According to HSE, orthorhombic BaSrTh<sub>2</sub>O<sub>6</sub> in Pmc2<sub>1</sub> has a calculated least direct gap of 5.54 eV.